Simulation summary

According to one-shot HSE06 on r2SCAN+rVV10 orbitals and geometries, a free-standing (100) film of 6 cation layers cut from non-polar orthorhombic (Pbcn) HfO2 (indexed on a 4.9 × 5.7 × 5.2 Å cell, at -3% biaxial strain, bare) (remark: not checked against measurements; the film left that phase as it relaxed, and what it became depends on the search; the k-mesh can miss a band edge) has an IP (average of both sides) of 8.39 eV, a χ (mean of both faces) of 3.03 eV and a calculated VBM–CBM gap (counting any surface states) of 5.36 eV. According to LDA, Pca2₁ ZrO2 with 3.12% Be on cation sites, compensated by vacancies on 1.56% of O sites (Zr31BeO63 SQS (one configuration), (111) film, in-plane strain +2% biaxial, single domain, long axis labelled 1, polarization axis labelled 3 with its sense taken from the fluorite parent) (remark: not checked against measurements) has a stiffness matrix element C44 of 71 GPa, a stiffness matrix element C55 of 51 GPa and a stiffness matrix element C66 of 89 GPa. At the ωB97M-V//ωB97X-D3(BJ) level, gaseous Ru(OMe)2 (name: dimethoxoruthenium) (remark: not checked against measurements) shows a VIE of 8.39 eV, an electron affinity (vertical) of 1.36 eV, an adiabatic electron affinity of 1.54 eV and a negative-ion vertical detachment energy of 1.66 eV. At the ωB97M-V without VV10//ωB97X-D3(BJ) level, gaseous AlCl3(PH3) (name: trichloro(phosphine)aluminium) (remark: not checked against measurements) shows an orientationally averaged static electronic polarizability of 13.8 Å^3. At the harmonic transition-state theory on r2SCAN+rVV10//rev-vdW-DF2 level, the reaction Rh(cod)(Cp)* + O* → Rh(cod)* + cyclo[CH(O)CHCHCHCH]* on Rh(111) (cod: 1,5-cyclooctadiene) (remark: the same calculation in rev-vdW-DF2 missed its lab check on barriers; the energy of spin polarization is rev-vdW-DF2's; only an estimate, as no saddle converged; the slab's lower magnetic state isn't used) shows a base-10 logarithm of the per-site forward rate constant in s⁻¹ at 200 °C and unit coverages of 1.2, a base-10 logarithm of the per-site forward rate constant in s⁻¹ at 300 °C and unit coverages of 3.2, a base-10 logarithm of the per-site forward rate constant in s⁻¹ at 400 °C and unit coverages of 4.6 and a log10 of the reverse rate constant in s⁻¹ at 300 °C, per site at unit coverages of -5.9. According to ωB97M-V//ωB97X-D3(BJ), gaseous SF6 (name: sulfur hexafluoride) has a F-centred 2p character of the orbital holding the additional electron in the structurally relaxed anion of 60 %, a S-centred 3s character of the orbital holding the additional electron in the structurally relaxed anion of 32 %, a S-centred 3p character of the orbital holding the additional electron in the structurally relaxed anion of 4 % and a root-mean-square orbital radius r_rms of the excess electron (relaxed anion) of 1.7 angstrom. At the r²SCAN level, wurtzite-type AlN with scandium substituted on 16.7% of the cation sites ((0001) layer biaxially strained by -1%, one Al40Sc8N48 quasirandom cell, no configurational averaging) (remark: not checked against measurements) shows an a of 3.152 angstrom and a lattice constant c of 5.048 angstrom. According to rev-vdW-DF2, MoOBr3 bound to the (001) face of β-Mo2N terminated by both molybdenum and nitrogen has a shortest Mo_ads–Mo_surf distance of 2.78 angstrom, a minimum adsorbate–surface Br–Mo distance of 2.62 angstrom, a minimum adsorbate–surface O–Mo distance of 2.00 angstrom, a longest Mo-Br bond length in the adsorbate of 2.66 angstrom and a Mo-O bond length of the adsorbed species of 1.82 angstrom. At the RPBE//PBE0-D3(BJ) level, the gas-phase reaction Mo(N(CH3)2)4 → Mo(N(CH3)2)3 + N(CH3)2 (remark: not checked against measurements) shows a heat of reaction, ΔH, at 298 K of 231.3 kJ mol⁻¹. According to HSE06-D3(BJ)//r2SCAN+rVV10, the etch step *AlF2 + *O + HF(g) + H2O(g) → *AlF2-F + *O-H + H2O(g) (HF splitting its H-F bond over AlF2 and O, with H2O as the proton's relay) on a-Al2O3 surface at a coverage of 7.2 F nm⁻² (initial bonded neighbors of the site's Al atom: F 1.65 Å, F 1.72 Å, O 1.79 Å, O 1.82 Å, 1.11 nm² slab cell) (remark: not checked against measurements; a higher saddle may lie on the way; one patch of a glass that a learned potential made; one site of one small amorphous model; other bonds change too; the barrier may be largely the molecule's release from another site; the saddle covers only a later part of the step; the saddle covers only part of the step; the surface is metastable, as it has a lower form) has an energy barrier for the reverse reaction, starting from an intermediate of 0.49 eV. According to rev-vdW-DF2, the reaction 2 Ni(tmeda)Cl2(g) + 4/3 SiH2I2(g) → Ni2Si(s) + 2 tmeda(g) + 1/3 SiCl4(g) + 4/3 I2(g) + 8/3 HCl(g) (tmeda: tetramethylethylenediamine) (remark: this method missed its lab check, putting depositions too far uphill) has an E_elec(products) − E_elec(reactants) of 0.22 eV, a reaction free energy at 200 °C with each gas at 1 bar of -2.18 eV, a reaction free energy at 300 °C with each gas at 1 bar of -2.62 eV and a reaction free energy at 400 °C with each gas at 1 bar of -3.07 eV. According to r2SCAN+rVV10, an unsupported (011) nanosheet comprising 8 cationic layers of orthorhombic Pca21-ZrO2 (c as polar axis, N and F replacing O on the (+) and (−) surfaces respectively, 1 each per 38 Å² cell) (remark: not checked against measurements) has a mean nearest-neighbor cation–anion distance in cation layer 1 from the polarization's positive face of 2.124 angstrom, a mean nearest-neighbor cation–anion distance in cation layer 2 from the polarization's positive face of 2.156 angstrom, a mean nearest-neighbor cation–anion distance in cation layer 3 from the polarization's positive face of 2.150 angstrom, a mean nearest-neighbor cation–anion distance in cation layer 4 from the polarization's positive face of 2.142 angstrom, a mean nearest-neighbor cation–anion distance in cation layer 5 from the polarization's positive face of 2.145 angstrom and a mean nearest-neighbor cation–anion distance in cation layer 6 from the polarization's positive face of 2.144 angstrom.